DFT results

the gas-phase ion-pair formation e⁻ + ZnMe(NMe2) → Zn(NMe2)⁺ + CH3⁻ + e⁻ was studied in B2GP-PLYP-D3(BJ)//ωB97X-D3(BJ) (remark: not checked against measurements), where its thermochemical threshold energy at 0 K equals 10.46 eV.
Within CCSD(T)//ωB97X-D3(BJ), electron-attachment-induced fragmentation of gaseous Ir(O2CH) into O2CH⁻ and a neutral iridium atom (remark: not checked against measurements; a ground state's spin is unsure) is found to have a thermochemical threshold energy at 0 K of -0.28 eV.
Within PBE0-D3(BJ)//ωB97X-D3(BJ), the gas-phase dissociative electron attachment e⁻ + VO2(OH) → VO(OH)⁻ + O (remark: not checked against measurements) is found to have a thermochemical threshold energy at 0 K of 4.00 eV.
Within r2SCAN-D4//ωB97X-D3(BJ), the gas-phase dissociative electron attachment e⁻ + SiCl(NH2)3 → SiCl(NH2)2⁻ + NH2 (remark: not checked against measurements) is found to have a thermochemical threshold energy at 0 K of 3.11 eV.
Within r2SCAN-D4//ωB97X-D3(BJ), the gas-phase dissociative electron attachment e⁻ + Hf(NH2)(NMe2)2 → Hf(NH2)(NMe2)⁻ + NMe2 (remark: not checked against measurements) is found to have a thermochemical threshold energy at 0 K of 3.66 eV.
Within ωB97M-V//ωB97X-D3(BJ), the gas-phase ion-pair formation e⁻ + SnCl3(OMe) → SnCl3⁻ + OCH3⁺ (rearranged) + e⁻ (remark: not checked against measurements) is found to have a thermochemical threshold energy at 0 K of 6.09 eV.
Within B2GP-PLYP-D3(BJ)//ωB97X-D3(BJ), the gas-phase dissociative ionization e⁻ + Rh(MeCp)(C2H4) → Rh(C2H4) + MeCp⁺ + 2 e⁻ (remark: not checked against measurements; a ground state's spin is unsure) is found to have a thermochemical threshold energy at 0 K of 11.42 eV.
Within ωB97M-V//ωB97X-D3(BJ), dissociative electron ionisation of an isolated SnFBr molecule giving neutral SnF, Br⁺ and 2 outgoing electrons (remark: not checked against measurements) is found to have a thermochemical threshold energy at 0 K of 15.09 eV.
Within CCSD(T)//ωB97X-D3(BJ), the gas-phase electron-impact dissociative ionization Ir(NH2)2 + e⁻ → NH2⁺ + Ir(NH2) + 2e⁻ (remark: not checked against measurements) is found to have a thermochemical threshold energy at 0 K of 14.84 eV.
Within r2SCAN-D4//ωB97X-D3(BJ), the gas-phase EI fragmentation GeCl3(OCH2CF3) + e⁻ → [GeCl2(OCH2CF3)]⁺ (rearrangement ion) + Cl + 2e⁻ (remark: not checked against measurements) is found to have a thermochemical threshold energy at 0 K of 11.72 eV.
the gas-phase ion-pair formation e⁻ + Sn(NH2)4 → Sn(NH2)3⁺ + NH2⁻ + e⁻ was studied in ωB97M-V//ωB97X-D3(BJ) (remark: not checked against measurements; a structure keeps a stray imaginary mode), where its thermochemical threshold energy at 0 K equals 9.03 eV.
dissociative attachment (e + LaBr → La⁻ + Br, gas phase) was studied in PBE0-D3(BJ)//ωB97X-D3(BJ) (remark: not checked against measurements; includes a large, rough spin-orbit shift; a ground state's spin is unsure; an atom's spin-orbit lowering may be too small), where its thermochemical threshold energy at 0 K equals 4.05 eV.
the gas-phase dissociative ionization e⁻ + SnH2(NMe2)2 → SnH2(NMe2)⁺ + NMe2 + 2 e⁻ was studied in ωB97M-V//ωB97X-D3(BJ) (remark: not checked against measurements), where its thermochemical threshold energy at 0 K equals 9.10 eV.
the CH2ClCH2 + H⁻ channel of DEA to gaseous C2H5Cl (parent molecule: chloroethane) was studied in CCSD(T)//ωB97X-D3(BJ) (remark: not checked against measurements), where its thermochemical threshold energy at 0 K equals 3.58 eV.
Within CCSD(T)//ωB97X-D3(BJ), the gas-phase dissociative electron attachment e⁻ + SiCl2(NEtMe) → SiCl(NEtMe)⁻ + Cl (remark: not checked against measurements) is found to have a thermochemical threshold energy at 0 K of 2.42 eV.
the gas-phase dissociative electron attachment e⁻ + MoO2(OiPr) → MoO2 + OiPr⁻ was studied in r2SCAN-D4//ωB97X-D3(BJ) (remark: not checked against measurements), where its thermochemical threshold energy at 0 K equals 2.82 eV.
Within ωB97M-V//ωB97X-D3(BJ), O⁻ formation from gaseous GeOBr by electron-induced ion-pair dissociation, leaving GeBr⁺ (remark: not checked against measurements) is found to have a thermochemical threshold energy at 0 K of 9.76 eV.
Within r2SCAN-D4//ωB97X-D3(BJ), the gas-phase dissociative ionization e⁻ + TaFCl3 → TaCl3 + F⁺ + 2 e⁻ (remark: not checked against measurements; a ground state's spin is unsure) is found to have a thermochemical threshold energy at 0 K of 23.49 eV.
the gas-phase dissociative electron attachment e⁻ + Al(iBu) → Al⁻ + iBu was studied in CCSD(T)//ωB97X-D3(BJ) (remark: not checked against measurements), where its thermochemical threshold energy at 0 K equals 2.38 eV.
Within r2SCAN-D4//ωB97X-D3(BJ), dissociative ionization of gas-phase SbOF2 by electron impact to give SbF2⁺ + O + 2e⁻ (remark: not checked against measurements) is found to have a thermochemical threshold energy at 0 K of 12.04 eV.
loss of a neutral Hf atom on electron ionization of gaseous Hf(NH2) to leave NH2⁺ and 2 free electrons was studied in B2GP-PLYP-D3(BJ)//ωB97X-D3(BJ) (remark: not checked against measurements; an atom's spin-orbit lowering may be too small), where its thermochemical threshold energy at 0 K equals 15.51 eV.
the gas-phase ion-pair formation e⁻ + SnH2(iPr) → SnH(iPr)⁺ + H⁻ + e⁻ was studied in ωB97M-V//ωB97X-D3(BJ) (remark: not checked against measurements), where its thermochemical threshold energy at 0 K equals 8.87 eV.
the gas-phase dissociative electron attachment e⁻ + NEtMe2 → NEtMe + CH3⁻ (parent molecule: ethyldimethylamine) was studied in ωB97M-V//ωB97X-D3(BJ) (remark: not checked against measurements), where its thermochemical threshold energy at 0 K equals 3.18 eV.
the gas-phase dissociative electron attachment e⁻ + GeMe3Cl → GeMe2Cl⁻ + CH3 was studied in r2SCAN-D4//ωB97X-D3(BJ) (remark: not checked against measurements), where its thermochemical threshold energy at 0 K equals 1.22 eV.
Within PBE0-D3(BJ)//ωB97X-D3(BJ), the reaction WO(NH2)(g) + e⁻ → WO⁺(g) + NH2⁻(g) + e⁻ (remark: not checked against measurements) is found to have a thermochemical threshold energy at 0 K of 11.29 eV.
the gas-phase ion-pair formation e⁻ + SbHMe → SbH⁻ + CH3⁺ + e⁻ was studied in PBE0-D3(BJ)//ωB97X-D3(BJ) (remark: not checked against measurements), where its thermochemical threshold energy at 0 K equals 10.96 eV.
the gas-phase ion-pair formation e⁻ + Si(OH)2(OMe) → Si(OH)2⁺ + OCH3⁻ + e⁻ was studied in r2SCAN-D4//ωB97X-D3(BJ) (remark: not checked against measurements), where its thermochemical threshold energy at 0 K equals 10.33 eV.
the NbFCl2 + Cl⁻ channel of DEA to gaseous NbFCl3 was studied in B2GP-PLYP-D3(BJ)//ωB97X-D3(BJ) (remark: not checked against measurements), where its thermochemical threshold energy at 0 K equals 0.58 eV.
dissociative electron ionisation of an isolated CF3CHFCHF2 molecule giving neutral CHF2CFCF3, H⁺ and 2 outgoing electrons (parent molecule: 1,1,1,2,3,3-hexafluoropropane) was studied in r2SCAN-D4//ωB97X-D3(BJ), where its thermochemical threshold energy at 0 K equals 17.66 eV.
Within CCSD(T)//ωB97X-D3(BJ), the gas-phase dissociative electron attachment e⁻ + InH2(OMe) → InH2 + OCH3⁻ (remark: not checked against measurements) is found to have a thermochemical threshold energy at 0 K of 1.88 eV.
Within CCSD(T)//ωB97X-D3(BJ), dissociative attachment of a free electron to an isolated RuF molecule producing Ru and F⁻ (remark: not checked against measurements; includes a large, rough spin-orbit shift; an atom's spin-orbit lowering may be too small) is found to have a thermochemical threshold energy at 0 K of 0.92 eV.
the gas-phase dissociative ionization e⁻ + MoOCl(OEt) → MoCl(OEt)⁺ + O + 2 e⁻ was studied in ωB97M-V//ωB97X-D3(BJ) (remark: not checked against measurements), where its thermochemical threshold energy at 0 K equals 13.96 eV.